Computed values

Substitutional bismuth on the arsenic site in ordered RhAs<sub>0.5</sub>Sb<sub>0.5</sub> [P2<sub>1</sub>/c] (12.5% Bi-doped) was studied in DFT-r2SCAN, where its electronic DOS in a window of about ±0.4 eV centered on the Fermi energy equals 0.441 states/eV per atom.
Substitutional antimony on the germanium site (next to 1 Ge, 4 Hf and 4 Ta) in Ta<sub>3</sub>Hf<sub>2</sub>Ge<sub>4</sub> [P2<sub>1</sub>/c] (1-in-16 replacement) was studied in DFT-HSE06, where its ΔE<sub>sub</sub> equals 1.45 eV.
the ScCsGeBr<sub>6</sub> (11-20) surface [P312] (14.0 Å slab) was studied in DFT-PBEsol, where its ionization potential (IP) equals 6.35 eV.
Within HSEsol, the CoSnGe (110) surface [F-43m] (10.4 Å slab) (remark: doubtful) is found to have an electronic DOS in a window of about ±0.2 eV centered on the Fermi energy of 0.412 states/eV per atom.
Within DFT-r2SCAN, the half-Heusler RhTiSb (110) surface (10.7 Å slab) is found to have a calculated E<sub>g</sub>^dir of 0.207 eV.
Ga<sub>2</sub>PdSc<sub>3</sub> [P4/mmm] was studied in SevenNet-l3i5 (machine-learned potential), where its Voigt–Reuss–Hill shear modulus equals 12.42 GPa, its modulus of elasticity (Hill average) equals 35.43 GPa, its elastic constant C<sub>11</sub> equals 90.75 GPa, its elastic constant C<sub>12</sub> equals 74.00 GPa, its elastic constant C<sub>13</sub> equals 75.50 GPa and its elastic constant C<sub>33</sub> equals 84.53 GPa.
Within DFT-HSE06, substitutional gallium on the germanium site (site 3 of 4) in ordered Ge<sub>0.7</sub>Si<sub>0.3</sub> [I-4m2] (1-in-21 replacement) is found to have a ΔE<sub>sub</sub> of 0.48 eV.
Within DFT-HSE06, V2CrMn [Fm-3m] is found to have an electronic DOS in a window of about ±0.4 eV centered on the Fermi energy of 0.538 states/eV per atom.
Within DFT (LDA), the neutral phosphorus vacancy (site 3 of 6) in Al<sub>7</sub>P<sub>6</sub>As [R3m] (56-atom supercell) (remark: doubtful: the moment doesn't fit the electron count, so bands are partly filled on this k-mesh) is found to have a net spin magnetic moment per cell of 0.556 Bohr magnetons and a largest local spin magnetic moment μ<sub>spin</sub> of 0.121 Bohr magnetons.
A nanosheet of CaOBr [C2/m] (number of layers: 3) was studied in HSE06+D3, where its CBM depth below vacuum equals 3.47 eV.
Sb substituting for Ca in LiCa4B3N6 [Im-3m] (25% Sb) was studied in DFT-HSE06, where its calculated largest gap near E<sub>F</sub> equals 2.579 eV and its calculated occupied-unoccupied gap equals 0.000 eV.
Within DFT-r2SCAN, the neutral tantalum vacancy in Mo<sub>2</sub>WTa [P4/mmm] (32-atom supercell) is found to have a mean radial displacement of the defect's first coordination shell (positive outward) of -0.029 angstrom and a largest atomic shift in the host crystal of 0.031 angstrom.